Calculated properties

formula, case, theory, remark, log10 of the uptake rate on W(110) over that on SiO2 (150 °C), log10 of the uptake rate on W(110) over that on SiO2 (250 °C)
bare W(110) versus amorphous SiO2 with 4.1 OH per nm², "initial uptake of (cyclopentadienyl)tris(dimethylamido)hafnium after the inhibitor 1,2,4-triazole (100 Pa; a layer with a one-molecule gap in each cell wherever it stays), precursor at 10 Pa", transition-state theory on optB88-vdW//r2SCAN+rVV10 (no better than guessing on published processes), "r2SCAN+rVV10 missed its lab check on sticking probabilities; first steps on ideal surfaces, not a film's selectivity; one patch of a glass that a learned potential made; the slab has a lower form; this approach missed its lab check on selectivity; uptake on W(110) may be too high", 0.0, 0.0